Compound, System, Functional, Remark, Result
reaction SiH2I2* → SiH2I* + I* on Si-terminated CoSi2(111) precovered with 6.3 CH2CHCH2 per nm², 1.12 nm² surface supercell, optB88-vdW//rev-vdW-DF2, "the same calculation in rev-vdW-DF2 missed its lab check on clean surfaces' barriers; the surface itself rearranges; the search may have missed a lower arrangement of the layer; a lower path may have been missed; no saddle, and the path may rise further", energy of the proposed path's top above the adsorbed reactant 2.16 eV; energy of the proposed path's top relative to the gas-phase reactant 1.49 eV
CHC(O)O* → CHCO* + O* on Ir(100), -, optB88-vdW//rev-vdW-DF2, the same calculation in rev-vdW-DF2 missed its lab check; no saddle was found on the path, energy of the proposed path's top above the adsorbed reactant 0.53 eV
reaction Mo(CH2CHCH2)Cp(CO)2* → Mo(CH2CHCH2)Cp(CO)* + CO* on Mo(110) precovered with 11.4 H per nm², 1.75 nm² surface supercell, rev-vdW-DF2, "this method missed its lab check on clean surfaces' barriers; an adsorbed state may be short-lived; the barrier may be far too high, as the top wasn't joined to the reactant; no saddle, as the path falls straight to the products", energy of the proposed path's top above the adsorbed reactant 0.60 eV
the reaction Al(CH3)3* → Al(CH3)2* + CH3* on Ru(0001) precovered with 11.8 F per nm², 1.02 nm² cell, optB88-vdW//rev-vdW-DF2, "the same calculation in rev-vdW-DF2 missed its lab check on clean surfaces' barriers; it may split as it lands; no saddle, as the path falls straight to the products; the top lies below the separated reactants or products", energy of the proposed path's top above the adsorbed reactant -0.27 eV
reaction Al(CH3CH(CH2)CH3)3* → Al(CH3CH(CH2)CH3)2* + CH3CH(CH2)CH3* on Al-terminated θ-CuAl2(001), -, rev-vdW-DF2, "this method missed its lab check; no saddle, as the path falls straight to the products", energy of the proposed path's top above the adsorbed reactant 0.24 eV
reaction Al(CH3)(Cp)* → Al(CH3)* + (Cp)* on Al-terminated D023-ZrAl3(110), -, optB88-vdW//rev-vdW-DF2, "the same calculation in rev-vdW-DF2 missed its lab check; no saddle, as the path falls straight to the products; the top lies below the separated reactants or products", energy of the proposed path's top above the adsorbed reactant -0.06 eV
the reaction Ru(acac)3* → Ru(acac)2* + acac* on Al-terminated RuAl(100) precovered with 1.9 CH3CH(CH2)CH3 per nm², "1.61 nm² cell, acac: acetylacetonate", RPBE//rev-vdW-DF2, "a lower path may have been missed; no saddle, and the path may rise further", energy of the proposed path's top above the adsorbed reactant 0.64 eV
"Al(CH3CH(CH2)CH3)2F → Al(CH3CH(CH2)CH3)F + CH3CH(CH2)CH3 (all species adsorbed, NiAl(100), Al termination)", -, r2SCAN+rVV10//rev-vdW-DF2, "the same calculation in rev-vdW-DF2 missed its lab check; the barrier may be far too high, as the top wasn't joined to the reactant; no saddle, as the path falls straight to the products", energy of the proposed path's top above the adsorbed reactant 0.22 eV; energy of the proposed path's top relative to the gas-phase reactant -2.44 eV
the reaction Sc(MeCp)3* → Sc(MeCp)2* + (MeCp)* on Al/Sc-terminated Al3Sc(111) precovered with 2.0 (MeCp) per nm², 2.03 nm² cell, optB88-vdW//rev-vdW-DF2, "the same calculation in rev-vdW-DF2 missed its lab check on clean surfaces' barriers; the surface itself rearranges; the barrier may be too high, as the path starts above the reactants' lowest state; the layer rearranges into a higher form than its reference, and a lower one may exist; no saddle, and the path may rise further", energy of the proposed path's top above the adsorbed reactant 0.46 eV
the reaction SiH3N(CH3)2* → SiH2N(CH3)2* + H* on Si-terminated tetragonal MoSi2(112) precovered with 19.4 Mo per nm², 1.24 nm² cell, RPBE//rev-vdW-DF2, "the surface itself rearranges; the layer rearranges into a lower form than its reference; an adsorbed state may be short-lived; it may split as it lands; the barrier may be far too high, as the top wasn't joined to the reactant; no saddle, as the path falls straight to the products; further bonds break past the saddle", energy of the proposed path's top above the adsorbed reactant 0.69 eV
SiHCH3* dissociation to SiCH3* and H* on NiSi(010) with mixed Ni/Si termination (indexed with b < a < c), -, RPBE//rev-vdW-DF2, no saddle was found on the path, energy of the proposed path's top above the adsorbed reactant 0.15 eV
cleavage of one H atom from adsorbed SiH3N(CH3)2 to form SiH2N(CH3)2* and H* on the Sc/Si termination of ScSi(010) (axes chosen so that c < a < b), -, rev-vdW-DF2, "this method missed its lab check; no saddle, as the path falls straight to the products", energy of the proposed path's top above the adsorbed reactant 0.11 eV; energy of the proposed path's top relative to the gas-phase reactant -1.61 eV